Calculations on a (110) slab of rock-salt titanium(III) nitride (Fm3̄m, #225) (10.4 Å thick film) with MEAM (force field) yield a γ_surf of 2.47 J/m2.
Calculations on a (001) slab of BrCl₂K₃ (Immm, #71) (20.7 Å thick film) with SevenNet-l3i5 (machine-learned potential) yield a γ_surf of 0.26 J/m2.
With SevenNet-0 (machine-learned potential), we obtain for the (110) surface of In2TeSe (P4/mmm) (15.3 Å film) a γ_surf of 0.07 J/m2.
With PET-MAD-S 1.6 (machine-learned potential), we obtain for a (101̄0) slab of tin germanide SnGe (P6₃/mmc, #194) (6.7 Å thick film) a γ_surf of 0.49 J/m2.
With PBEsol, we obtain for a (112̄0) slab of PtSeTe (P3m1, #156) (5.9 Å thick film) (remark: doubtful: it includes the strain energy of another functional's geometry) a γ_surf of 0.84 J/m2.
Calculations on a (110) slab of zinc-blende aluminium nitride (4.6 Å thick film) with PBE (remark: doubtful: it includes the strain energy of another functional's geometry) yield a γ_surf of 2.38 J/m2.
With r²SCAN, we obtain for the (110) surface of LiGe2N3 (Cmc21) (14.3 Å film) a γ_surf of 1.52 J/m2.
Calculations on a (101̄0) slab of niobium nitride Nb₂N₃ (P3̄m1, #164) (7.8 Å thick film) with r²SCAN yield a γ_surf of 2.10 J/m2.